DFT results

## FeLa3O6 in Cmc21
r²SCAN, with HSE06's ε∞ results
maximum thickness-extensional electromechanical coupling k_t²: 0.0 %
highest longitudinal piezoelectric g constant: 9.4 mV m/N
maximum energy harvesting figure of merit e31,f²/ε: 0.7 GPa
max. thickness-shear k²: 0.4 %

## Ag2CaSi2 in I4/mmm, (112) facet
DFT (r2SCAN) results
surface formation energy: 0.9 J m-2

## Co3MnSi4 in R3, double counting: fixed, bands: pbesol, kelvin: 600, wavelength: 5000
PBEsol+DMFT at 600 K with a fixed double counting, paramagnetic, from the conductivity under 0.5 eV results
ħω_p (DMFT, σ(ω) integrated from 0 to 0.5 eV): 2.75 eV

## CrAuS2 in R-3m
DFT (r2SCAN) results
magnetic moment: 0.0 Bohr magnetons per atom

## GaZn7Ca2 in Amm2, spin-orbit: if heavy
DFT (r2SCAN) results
lowest principal value of ρ_e-ph at 300 K from r2SCAN with any correction for spin-orbit interaction: 20.61 μΩ cm
maximum-to-minimum directional resistivity ratio from r2SCAN with any spin-orbit coupling correction: 1.09
Ziman resistivity ρ_e-ph at T = 77 K (r²SCAN plus SOC correction, if any): 4.08 μΩ cm
temperature coefficient of the phonon-limited resistivity at 300 K (r2SCAN, with any spin-orbit correction): 0.351 % per K
Drude momentum relaxation time of electrons at 300 K in r2SCAN, with any spin-orbit coupling correction included: 9.4 fs
r²SCAN intraband plasma frequency with spin-orbit coupling correction, if any: 4.89 eV

## PdScGe in P-62m
DFT (r2SCAN) results
volume per atom: 17 A^3/atom

## PdSmKO3 in C2/m
hybrid DFT (HSE06) results
remark: 4f moments left out
magnetic moment: 0.0 Bohr magnetons per atom

## In3BiS6 in P21/m
r²SCAN+rVV10 results
ρ_calc: 5.36 g/cm³
energy above the lowest-energy combination of other phases: 25 meV atom⁻¹
E_coh: 3.55 eV per atom